{"formula": "zinc-blende InAs", "sg": "F-43m", "case": "C on In's site, charge +1, no free-carrier scattering, 1e20 defects/cm³", "xc": "PBEsol (partly with r²SCAN force constants) + T-matrix and Boltzmann transport", "remark": "the same calculation in r2SCAN missed its lab check on dopants that give free carriers; from a small supercell, whose images affect the defect strongly; the host's gap nearly or wholly closes in this functional", "average defect scattering rate of 0.5 THz phonons from mass contrast alone [ns⁻¹]": 0.057, "average defect scattering rate of 1 THz phonons from mass contrast alone [ns⁻¹]": 1.2, "average defect scattering rate of 1.5 THz phonons from mass contrast alone [ns⁻¹]": 15, "average defect scattering rate of 2 THz phonons from mass contrast alone [ns⁻¹]": 40}
{"formula": "amorphous HfO2 with 6.7 OH per nm²", "case": "reaction PhPO3H2 → C6H6O3P* + H* (by O-H scission; PhPO3H2 = phenylphosphonic acid), 1.19 nm² cell, gas at 10 Pa", "xc": "transition-state theory on r²SCAN+rVV10", "remark": "this method missed its lab check on sticking probabilities; no saddle was found; one patch of a glass that a learned potential made", "log10 of the one-way (forward) rate per site in s⁻¹ at 250 °C, with no reverse reaction": 4.3}
{"formula": "Y-doped monoclinic Hf0.5Zr0.5O2 (P21/c) with Y on 12.5% of cation sites and charge-compensating vacancies on 3.12% of O sites", "case": "clamped to the polar phase's (001) plane at -2% biaxial strain, in its own lowest orientation, one quasi-random Hf14Zr14Y4O62 cell", "xc": "r²SCAN+rVV10", "CN_eff(O)": 3.3, "average length of bonds to O [Å]": 2.120}
{"formula": "amorphous InGaZnO4 (cooled at 270 K/ps)", "case": "O atom (bonded to 2 In, 1 Ga and 1 Zn; 3.41 Å from the defect) at interstitial H (charge +1; as a hydroxyl; nearest metals In at 2.4 Å, In at 2.6 Å, Zn at 2.8 Å, Zn at 2.8 Å and Ga at 2.8 Å)", "xc": "r²SCAN", "remark": "not checked against measurements; a learned potential made the glass; without the cell's charged background, about 0.2 eV higher per unit of positive charge; with the core hole its sign may differ", "initial-state chemical shift of the O 1s binding energy from its mean in the defect-free film [eV]": -0.11, "initial-state O 1s core-level binding energy shift relative to the same atom in the defect-free structure [eV]": 0.15}
{"formula": "pair of neutral Co atoms in vacuum", "case": "lowest electronic state found", "xc": "scalar-relativistic r²SCAN", "E(next) − E(lowest) for the electron configurations found at R = 1.3 Å [eV]": 0.19, "E(next) − E(lowest) for the electron configurations found at R = 1.4 Å [eV]": 0.31, "E(next) − E(lowest) for the electron configurations found at R = 1.5 Å [eV]": 0.67, "E(next) − E(lowest) for the electron configurations found at R = 1.8 Å [eV]": 0.18, "E(next) − E(lowest) for the electron configurations found at R = 2 Å [eV]": 0.08}
{"formula": "(110)-oriented CuCl surface", "case": "ligand transfer Cl* + CF3COOH → CF3COO* + HCl, which hands CF3COO to a top Cu atom (originally bonded to 3 Cl), 1.60 nm² cell", "xc": "rev-vdW-DF2//r²SCAN+rVV10", "remark": "not checked against measurements; the whole slab distorted, so it may not be the real surface", "adsorption energy before reaction (negative if bound) [eV]": -0.52, "reaction energy ΔE = E(separated products) − E(separated reactants), lowest-energy surface structure found [eV]": 0.57}
{"formula": "amorphous Ga-Zn oxide (Ga:Zn = 1:2)", "case": "O atom (neighbours Ga at 1.86 Å (which has 4 O), Ga at 1.88 Å (4 O), Zn at 2.11 Å (4 O); 2.46 Å from the defect) at interstitial H (charge -1; as H on metal; nearest metals Zn at 1.6 Å, Zn at 1.8 Å, Ga at 2.8 Å, Ga at 2.9 Å and Ga at 3.1 Å)", "xc": "r²SCAN", "remark": "such values missed their lab check; a learned potential made the glass; usually not the lowest form at this charge", "C_Q (e²qQ/h) of ¹⁷O [MHz]": 6.37, "η_Q": 0.63}
{"formula": "TS2 of Si-N scission by H3PO4(aq) (silicon nitride modeled as the cluster Si(NH2)2F-NH2)", "case": "3 further explicit waters, etchant at 1 mol/L, associative path; at this point: H transfer", "xc": "ωB97M-V/SMD//B3LYP-D4", "Wiberg bond index of the Si–N bond to the leaving group": 0.44, "charge of the central Si in Knizia's intrinsic atomic orbital scheme [e]": 1.82, "partial charge on the leaving nitrogen from intrinsic atomic orbital analysis [e]": -0.78}
{"formula": "interstitial O at the metastable form of the coincidence interface of RuAl(110) with O-terminated α-quartz SiO2(0001)", "case": "one solute atom per 1.26 nm², matched at 10:6 surface cells, rotated by 0°, SiO2 strained by 1.1% and -1%", "xc": "GGA-PBEsol", "remark": "the same calculation in r2SCAN missed its lab check; an idealized interface, with no sites tried inside the SiO2; the partner has distorted; the clean interface may be only metastable; the interface was relaxed in a higher electronic state; the conductor would break within itself first; the fracture surfaces are metastable; the bare oxygen-rich face may have a lower form", "solute-induced change in the work of separation per solute atom in the Rice-Wang model, solute on the RuAl side after fracture (negative = embrittling) [eV]": -0.96}
{"formula": "amorphous Si3N4 surface with 4.3 NH2 nm⁻² and 4.3 NH nm⁻²", "case": "bis(cyclopentadienyl)ruthenium adsorbed on a full inhibitor layer of acetylacetone (enol) (bound by Hacac + NH2* → C5H7O2* + NH3; 3.4 per nm²), less one molecule per cell,, 1.16 nm² cell, gas at 10 Pa", "xc": "transition-state theory on HSE06-D3(BJ)//r²SCAN+rVV10", "remark": "not checked against measurements; one patch of a glass that a learned potential made; the slab has a lower form; with estimated vibrations", "log10 θ_mol,eq (fractional, non-reactive) at 250 °C": -6.1}
{"formula": "regular network Al-O bond near the interface of a-InGaZn4O7 with an a-Al2O3 overlayer", "case": "2.9 Å into the amorphous Al2O3 from interface 1, total charge 0, reaction: Al-O + H2 → Al-H + H-O", "xc": "RPBE", "remark": "one path at one site in one model; the reactants have a lower arrangement; not checked against measurements", "forward reaction barrier [eV]": 0.29, "total-energy change from initial to final state [eV]": 0.15}
{"formula": "silicon monovacancy on the mixed scandium–silicon termination of CrB-type ScSi(001)", "case": "ideal cut", "xc": "RPBE", "remark": "the same calculation in r2SCAN missed its lab check on pure metals' adatoms", "activation energy for migration along [100] [eV]": 1.32, "activation energy for diffusion along [100] (formation + migration), stoichiometric crystal at 300 °C [eV]": 2.07, "activation energy for migration across [100] [eV]": 1.94, "Q_⊥ (E_f + E_m) for diffusion perpendicular to [100], stoichiometric crystal at 300 °C [eV]": 2.69}
{"formula": "SiH3/C54-TiSi2(111) (Si-terminated, Si precoverage 8.8 nm⁻²)", "case": "1.36 nm² cell", "xc": "rev-vdW-DF2", "remark": "this method missed its lab check on clean surfaces", "formation energy with SiH4(g) and H2(g) as reference states [eV]": -0.56, "change in adsorbate binding energy from the clean surface (positive = weakened, negative = strengthened) [eV]": -0.16}
{"formula": "fluorinated α-Al2O3(0001), with 15.3 F per nm²", "case": "reaction Al(acac)* + 2 F* → Al vacancy + AlF2(acac)(g) at a top Al atom (originally bonded to 3 O and 3 F), 1.37 nm² cell", "xc": "r²SCAN+rVV10", "remark": "not checked against measurements", "energy required for desorption of the etch product [eV]": 2.03}
{"formula": "initially bare Ru(0001), after adsorbing 5.3 N per nm²", "case": "reaction N(g) → N(surface), 0.76 nm² cell", "xc": "RPBE//r²SCAN+rVV10", "remark": "r2SCAN+rVV10 missed its lab check", "mean ΔE_rxn from zero up to this coverage [eV]": -5.51}
{"formula": "a shorted capacitor of wurtzite Al0.67Sc0.33N (0001) between Mo(110) electrodes", "case": "8 cation planes thick, ordered alloy with zigzag chains of the rarer cation, bcc Mo strained to fit the film, abrupt single-domain model, with 2/3 N added for each outermost cation at its top interface, polarized toward the top interface, planes counted from the interface that the polarization points away from", "xc": "r²SCAN+rVV10", "remark": "not checked against measurements", "local density of states at the Fermi energy in cation plane 7 [per eV per cation]": 0.0015, "local density of states at the Fermi energy in cation plane 8 [per eV per cation]": 0.030}
{"formula": "W in place of one N atom in the top plane of the N-terminated ε-TaN(10-11) surface", "case": "W relaxes off the site", "xc": "RPBE on rescaled rev-vdW-DF2 geometries", "remark": "the same calculation in rev-vdW-DF2 missed its lab check on pure metals", "substitution energy (W taken from solid W, N returned to gaseous NH3 minus 3/2 H2) [eV]": 4.17}
{"formula": "bare Si(100), with buckled dimers (p(2×2))", "case": "C atom (bonded to H and 2 C, and to Si of the surface) of intact adsorbed CoCp(CO)2, coverage 0.85 per nm²", "xc": "r²SCAN on r²SCAN+rVV10 geometries", "remark": "partly dissociated, with a bond stretched by over 18%", "Bader charge on C in the ground state [e]": -0.58, "q_Bader(C) with the core hole (hole charge included) [e]": -1.29, "number of electrons gained by the adsorbate on core-hole formation from Bader analysis, which overestimates the charge transfer": 0.36}
{"formula": "Ag(111) / Rh(111) heterojunction, both fcc", "case": "listed from the bottom up, matched at 13:16 surface cells, strained by up to 1.4%, each crystal's close-packed rows turned from the last one's by 14°", "xc": "r²SCAN", "remark": "an idealized interface", "areal Bader charge density of the bottom Ag [e/nm²]": 0.6, "Q_Bader/A of the upper Rh [e/nm²]": -0.6}
{"formula": "pristine (100) surface of TiN", "case": "reaction [C6H5N]H* + Ru(EtCp)(dmpd) → [C6H5N]Ru(EtCp)* + Hdmpd (Ru(EtCp)(dmpd) = (2,4-dimethylpentadienyl)(ethylcyclopentadienyl)ruthenium) at a full inhibitor layer of aniline (bound by aniline → C6H6N* + ½ H2; 4.5 per nm²), 1.78 nm² cell", "xc": "optB88-vdW//r²SCAN+rVV10", "remark": "not checked against measurements; from a constrained structure, not a true saddle; its electronic state is in doubt", "E_a from the adsorbed state [eV]": 7.17}
{"formula": "the aqueous cleavage of the Si-Si bond of SiH2(OH)-SiH2SiH3 (a cluster model of silicon) by F⁻", "case": "3 further explicit waters, etchant at 1 mol/L, associative path", "xc": "r²SCAN-D4/SMD//B3LYP-D4", "remark": "this method missed its lab check", "activation free energy at 25 °C (largest rise from the reactants or any earlier minimum) [kJ/mol]": 45.9, "log10 of the per-bond transition state theory rate in s⁻¹ at 25 °C in 1 M etchant": 4.8}
{"formula": "SiCH3 on Ni-terminated δ-Ni2Si(100), axes b < a < c", "xc": "rev-vdW-DF2", "remark": "this method missed its lab check", "formation energy (gas-phase references: CH4, SiH4, H2) [eV]": -0.78}
{"formula": "gas-phase reaction [Al(NHtBu)3]2 → 2 Al(NHtBu)3", "xc": "r²SCAN-D4//PBE0-D3(BJ)", "remark": "not checked against measurements", "ΔH_298K of dissociation [kJ/mol]": 225.5}
{"formula": "Heusler MgNi2In", "sg": "Fm-3m", "case": "r2SCAN structure", "xc": "LAK", "⟨v_F⟩ [×10⁵ m/s]": 6.43}